Relaxed structures from a DFT study of the reaction (O)2AlEt* + H2O → (O)2Al(OH)* + C2H6 (co-reactant's ligand exchange; following O-H* + AlEt3 → O-AlEt2* + C2H6 and then O-H* + O-AlEt2* → (O)2AlEt* + C2H6; the grafted Al is bonded to two O and one OH of the surface) on hydroxylated α-Al2O3(0001), with 15.3 bridging OH per nm²

They can include metastable forms and reference structures, such as a clean host or a free molecule. Learned potentials proposed many of the starting structures, and made any amorphous part.

A slab (Al50H20O85), relaxed in r2SCAN+rVV10 with the first 35 atoms held:
155
Lattice="12.5758 0 0 -6.2879 10.891 0 0 0 22.5" pbc="T T F"
Al 0.001 0 6
Al 8.085 1.556 6
Al 3.594 3.112 6
Al -0.897 4.668 6
Al 7.187 6.224 6
Al 2.696 7.78 6
Al -1.796 9.335 6
O 11.002 0.59 6.137
O 1.299 1.069 6.137
O 3.871 1.453 6.137
O 6.511 2.146 6.137
O 9.383 2.625 6.137
O -0.621 3.009 6.137
O 2.019 3.702 6.137
O 4.892 4.181 6.137
O 7.464 4.565 6.137
O -2.472 5.258 6.137
O 0.401 5.737 6.137
O 2.972 6.121 6.137
O 5.612 6.814 6.137
O -4.091 7.293 6.137
O -1.519 7.677 6.137
O 1.121 8.369 6.137
O 3.994 8.848 6.137
O 6.565 9.233 6.137
O -3.37 9.925 6.137
O -0.498 10.404 6.137
O 2.074 10.788 6.137
Al 5.39 1.038 7.002
Al 0.899 2.594 7.002
Al 8.984 4.149 7.002
Al 4.492 5.705 7.002
Al 0.001 7.261 7.002
Al -4.49 8.817 7.002
Al 3.594 10.373 7.002
Al 2.693 0.521 7.28
Al 10.781 2.076 7.282
Al 6.289 3.632 7.281
Al 1.797 5.185 7.283
Al -2.695 6.739 7.281
Al 5.391 8.297 7.281
Al 0.901 9.855 7.278
O 4.279 0.065 8.283
O 6.788 0.556 8.281
O 9.599 0.931 8.275
O -0.215 1.622 8.278
O 2.3 2.116 8.275
O 5.106 2.488 8.279
O 7.866 3.178 8.277
O 10.381 3.673 8.278
O 0.613 4.044 8.278
O 3.377 4.736 8.279
O 5.89 5.228 8.278
O 8.699 5.601 8.279
O -1.117 6.292 8.285
O 1.397 6.785 8.281
O 4.208 7.158 8.28
O 6.972 7.844 8.283
O -3.091 8.335 8.28
O -0.286 8.713 8.279
O 2.479 9.398 8.278
O 4.993 9.891 8.28
O -4.774 10.266 8.276
Al 0.004 0.002 9.148
Al 8.09 1.561 9.147
Al -1.797 9.331 9.131
Al 3.591 3.115 9.151
Al -0.897 4.663 9.165
Al 7.188 6.219 9.157
Al 2.697 7.778 9.152
Al 5.39 1.046 9.608
Al 0.893 2.604 9.617
Al 8.981 4.151 9.615
Al 4.49 5.707 9.616
Al -0.006 7.248 9.606
Al -4.501 8.809 9.612
Al 3.604 10.369 9.606
O 8.366 0.113 10.446
O 11.19 0.476 10.463
O 1.121 0.966 10.456
O 3.874 1.675 10.463
O 6.699 2.025 10.467
O 9.193 2.517 10.456
O -0.629 3.23 10.468
O 2.206 3.592 10.468
O 4.712 4.075 10.463
O 7.46 4.79 10.463
O -2.293 5.144 10.474
O 0.206 5.62 10.459
O 2.963 6.343 10.461
O 5.795 6.707 10.469
O 8.304 7.186 10.475
O -1.515 7.906 10.487
O 1.284 8.278 10.464
O 3.789 8.741 10.476
O 6.564 9.458 10.465
O -3.191 9.824 10.451
O -0.68 10.295 10.485
Al 0.931 9.88 11.325
Al 2.694 0.534 11.382
Al 10.775 2.066 11.41
Al 6.298 3.626 11.388
Al 1.785 5.198 11.424
Al -2.687 6.717 11.423
Al 5.381 8.309 11.401
Al -0.004 0.029 11.713
Al 8.09 1.574 11.722
Al 3.578 3.145 11.717
Al -0.941 4.673 11.749
Al 7.156 6.251 11.73
Al 2.676 7.746 11.728
Al -1.866 9.36 11.676
O 6.945 0.415 12.598
H 4.816 0.622 12.622
O 9.609 1.137 12.6
O -0.4 1.545 12.61
O 2.46 2 12.607
H 0.338 2.175 12.627
O 5.115 2.647 12.567
O 7.661 3.085 12.619
O 10.496 3.538 12.593
O 0.616 4.205 12.573
O 3.159 4.643 12.625
O 6.043 5.106 12.616
O 8.691 5.773 12.579
O -1.306 6.206 12.627
O 1.522 6.676 12.59
O 4.224 7.32 12.559
O 6.752 7.778 12.631
O -2.962 8.235 12.593
H 7.502 8.396 12.647
O 2.264 9.3 12.6
O 5.131 9.814 12.593
O -4.755 10.44 12.565
O -2.2 10.867 12.623
H 9.837 0.198 12.668
H 8.43 3.679 12.66
H 3.877 5.29 12.694
O -0.335 8.885 12.689
Al 0.002 7.144 13.247
H 2.851 1.727 13.439
H -1.831 3.175 13.446
H 6.454 4.819 13.435
H 7.364 0.276 13.452
H 5.273 2.933 13.467
H 0.905 4.354 13.473
H 8.889 5.96 13.495
H 4.398 7.46 13.488
H -2.718 8.046 13.501
H 2.006 9.161 13.514
H -0.36 9.444 13.477
H 5.452 9.558 13.459
H -4.619 10.731 13.466
O -0.023 7.598 14.92
H 0.209 7.027 15.649

A slab (Al50H20O85), relaxed in r2SCAN+rVV10 with the first 35 atoms held:
155
Lattice="12.5758 0 0 -6.2879 10.891 0 0 0 22.5" pbc="T T F"
Al 0.001 0 6
Al 8.085 1.556 6
Al 3.594 3.112 6
Al -0.897 4.668 6
Al 7.187 6.224 6
Al 2.696 7.78 6
Al -1.796 9.335 6
O 11.002 0.59 6.137
O 1.299 1.069 6.137
O 3.871 1.453 6.137
O 6.511 2.146 6.137
O 9.383 2.625 6.137
O -0.621 3.009 6.137
O 2.019 3.702 6.137
O 4.892 4.181 6.137
O 7.464 4.565 6.137
O -2.472 5.258 6.137
O 0.401 5.737 6.137
O 2.972 6.121 6.137
O 5.612 6.814 6.137
O -4.091 7.293 6.137
O -1.519 7.677 6.137
O 1.121 8.369 6.137
O 3.994 8.848 6.137
O 6.565 9.233 6.137
O -3.37 9.925 6.137
O -0.498 10.404 6.137
O 2.074 10.788 6.137
Al 5.39 1.038 7.002
Al 0.899 2.594 7.002
Al 8.984 4.149 7.002
Al 4.492 5.705 7.002
Al 0.001 7.261 7.002
Al -4.49 8.817 7.002
Al 3.594 10.373 7.002
Al 2.694 0.521 7.281
Al 10.782 2.076 7.28
Al 6.288 3.633 7.281
Al 1.797 5.186 7.283
Al -2.695 6.74 7.281
Al 5.39 8.297 7.282
Al 0.9 9.854 7.278
O 4.279 0.065 8.284
O 6.789 0.557 8.283
O 9.601 0.934 8.274
O -0.215 1.621 8.28
O 2.298 2.114 8.277
O 5.105 2.488 8.28
O 7.867 3.178 8.279
O 10.381 3.672 8.278
O 0.613 4.043 8.276
O 3.376 4.734 8.279
O 5.89 5.227 8.277
O 8.697 5.6 8.279
O -1.118 6.292 8.282
O 1.397 6.786 8.279
O 4.207 7.157 8.279
O 6.972 7.844 8.283
O -3.092 8.335 8.28
O -0.287 8.714 8.277
O 2.479 9.401 8.28
O 4.994 9.894 8.279
O -4.773 10.267 8.278
Al 8.092 1.56 9.144
Al -1.797 9.33 9.136
Al 0.006 0.002 9.152
Al 3.589 3.114 9.153
Al -0.897 4.664 9.157
Al 7.186 6.22 9.156
Al 2.698 7.777 9.158
Al 5.385 1.044 9.61
Al 0.895 2.601 9.617
Al 8.979 4.155 9.613
Al 4.485 5.706 9.616
Al -0.006 7.249 9.605
Al -4.499 8.809 9.614
Al 3.606 10.368 9.603
O 8.375 0.132 10.446
O 0.206 5.618 10.45
O 11.186 0.477 10.466
O 1.11 0.966 10.466
O 3.869 1.673 10.465
O 6.694 2.03 10.472
O 9.193 2.522 10.465
O -0.629 3.229 10.466
O 2.202 3.592 10.469
O 4.707 4.074 10.462
O 7.459 4.787 10.465
O -2.293 5.145 10.468
O 2.963 6.344 10.462
O 5.797 6.701 10.467
O 8.304 7.184 10.474
O -1.515 7.91 10.483
O 1.283 8.274 10.458
O 3.798 8.74 10.467
O 6.562 9.455 10.466
O -3.19 9.823 10.457
O -0.676 10.296 10.485
Al 0.945 9.878 11.317
Al 2.687 0.528 11.388
Al 10.779 2.071 11.387
Al 6.284 3.634 11.39
Al 1.786 5.202 11.426
Al -2.684 6.723 11.42
Al 5.382 8.294 11.394
Al 12.549 0.016 11.723
Al 8.06 1.586 11.718
Al 3.569 3.142 11.72
Al -0.937 4.69 11.732
Al 7.162 6.247 11.73
Al 2.664 7.755 11.743
Al -1.852 9.36 11.687
O 6.951 0.407 12.605
H 4.809 0.622 12.637
O 9.592 1.091 12.566
O -0.429 1.536 12.628
O 2.45 1.996 12.608
O 5.11 2.646 12.567
O 7.655 3.093 12.632
O 10.518 3.543 12.609
O 0.607 4.209 12.578
O 3.155 4.641 12.624
O 6.038 5.109 12.612
O 8.697 5.766 12.576
O -1.306 6.219 12.605
O 1.519 6.675 12.586
O 4.22 7.315 12.556
O 6.758 7.77 12.629
O -2.96 8.238 12.593
H 7.508 8.388 12.641
O 2.253 9.308 12.603
O 5.128 9.78 12.605
H 3.021 9.905 12.645
O -4.77 10.439 12.57
O -2.206 10.866 12.627
H 0.316 2.16 12.651
H 8.41 3.705 12.656
H 3.871 5.292 12.696
O -0.312 8.872 12.69
Al 0.007 7.129 13.269
H 7.426 0.126 13.393
H 2.833 1.731 13.447
H -1.665 3.277 13.444
H 6.432 4.829 13.442
H 5.496 9.49 13.442
H 9.766 1.36 13.467
H 5.267 2.922 13.47
H 0.879 4.412 13.475
H 8.903 5.951 13.492
H 4.365 7.48 13.486
H -2.721 8.044 13.501
H -0.267 9.444 13.466
H -4.62 10.713 13.474
O -0.135 7.313 14.978
H 0.632 7.36 15.545

A slab (Al50H20O85), relaxed in r2SCAN+rVV10 with the first 35 atoms held:
155
Lattice="12.5758 0 0 -6.2879 10.891 0 0 0 22.5" pbc="T T F"
Al 0.001 0 6
Al 8.085 1.556 6
Al 3.594 3.112 6
Al -0.897 4.668 6
Al 7.187 6.224 6
Al 2.696 7.78 6
Al -1.796 9.335 6
O 11.002 0.59 6.137
O 1.299 1.069 6.137
O 3.871 1.453 6.137
O 6.511 2.146 6.137
O 9.383 2.625 6.137
O -0.621 3.009 6.137
O 2.019 3.702 6.137
O 4.892 4.181 6.137
O 7.464 4.565 6.137
O -2.472 5.258 6.137
O 0.401 5.737 6.137
O 2.972 6.121 6.137
O 5.612 6.814 6.137
O -4.091 7.293 6.137
O -1.519 7.677 6.137
O 1.121 8.369 6.137
O 3.994 8.848 6.137
O 6.565 9.233 6.137
O -3.37 9.925 6.137
O -0.498 10.404 6.137
O 2.074 10.788 6.137
Al 5.39 1.038 7.002
Al 0.899 2.594 7.002
Al 8.984 4.149 7.002
Al 4.492 5.705 7.002
Al 0.001 7.261 7.002
Al -4.49 8.817 7.002
Al 3.594 10.373 7.002
Al 2.694 0.521 7.281
Al 10.782 2.076 7.28
Al 6.288 3.633 7.281
Al 1.797 5.186 7.283
Al -2.695 6.74 7.281
Al 5.39 8.297 7.281
Al 0.9 9.854 7.278
O 4.279 0.064 8.284
O 6.789 0.558 8.282
O 9.601 0.934 8.274
O -0.215 1.621 8.279
O 2.298 2.114 8.277
O 5.105 2.488 8.28
O 7.867 3.178 8.279
O 10.381 3.672 8.278
O 0.613 4.043 8.276
O 3.376 4.734 8.279
O 5.89 5.227 8.277
O 8.698 5.6 8.279
O -1.118 6.292 8.282
O 1.397 6.786 8.278
O 4.207 7.156 8.279
O 6.972 7.844 8.283
O -3.092 8.335 8.28
O -0.287 8.714 8.277
O 2.479 9.401 8.28
O 4.995 9.894 8.279
O -4.773 10.267 8.278
Al 8.092 1.56 9.144
Al -1.797 9.331 9.136
Al 0.007 0.002 9.151
Al 3.589 3.114 9.153
Al -0.896 4.664 9.157
Al 7.186 6.22 9.157
Al 2.698 7.777 9.158
Al 5.386 1.044 9.611
Al 0.895 2.601 9.617
Al 8.98 4.155 9.613
Al 4.486 5.706 9.615
Al -0.006 7.249 9.605
Al -4.499 8.809 9.614
Al 3.606 10.368 9.604
O 8.375 0.133 10.446
O 0.207 5.618 10.45
O 11.186 0.477 10.465
O 1.11 0.966 10.466
O 3.869 1.673 10.465
O 6.694 2.03 10.472
O 9.194 2.522 10.465
O -0.628 3.229 10.466
O 2.202 3.592 10.469
O 4.707 4.074 10.463
O 7.459 4.787 10.465
O -2.293 5.145 10.468
O 2.963 6.344 10.462
O 5.797 6.702 10.467
O 8.304 7.184 10.474
O -1.515 7.91 10.483
O 1.283 8.274 10.458
O 3.798 8.74 10.467
O 6.562 9.456 10.466
O -3.19 9.823 10.457
O -0.676 10.296 10.485
Al 0.945 9.878 11.318
Al 2.687 0.528 11.387
Al 10.779 2.071 11.387
Al 6.285 3.634 11.39
Al 1.786 5.202 11.425
Al -2.684 6.723 11.42
Al 5.382 8.294 11.394
Al 12.549 0.017 11.723
Al 8.06 1.587 11.718
Al 3.569 3.142 11.72
Al -0.936 4.691 11.732
Al 7.162 6.247 11.73
Al 2.664 7.755 11.743
Al -1.852 9.36 11.687
O 6.952 0.407 12.605
H 4.809 0.622 12.636
O 9.593 1.091 12.565
O -0.429 1.536 12.628
O 2.45 1.996 12.608
O 5.111 2.646 12.566
O 7.655 3.093 12.632
O 10.518 3.543 12.609
O 0.607 4.209 12.578
O 3.155 4.641 12.625
O 6.038 5.109 12.611
O 8.697 5.766 12.576
O -1.305 6.219 12.605
O 1.519 6.675 12.586
O 4.22 7.315 12.557
O 6.758 7.77 12.629
O -2.96 8.238 12.593
H 7.508 8.388 12.642
O 2.253 9.309 12.603
O 5.128 9.78 12.605
H 3.021 9.906 12.644
O -4.77 10.44 12.57
O -2.205 10.866 12.627
H 0.316 2.16 12.651
H 8.41 3.706 12.656
H 3.871 5.292 12.696
O -0.312 8.872 12.69
Al 0.007 7.13 13.269
H 7.427 0.125 13.393
H 2.835 1.73 13.446
H -1.665 3.276 13.444
H 6.428 4.831 13.443
H 5.496 9.491 13.442
H 9.768 1.357 13.467
H 5.272 2.915 13.471
H 0.88 4.412 13.474
H 8.902 5.952 13.492
H 4.364 7.481 13.487
H -2.722 8.045 13.501
H -0.267 9.444 13.466
H -4.623 10.718 13.474
O -0.133 7.317 14.979
H 0.635 7.353 15.546
